Ni4SbPAs2 (space group Pmm2, No. 25), 1 + 1 superlattice / PBEsol / Sb–neighbour distance averaged over the 6 closest atoms 2.536 Å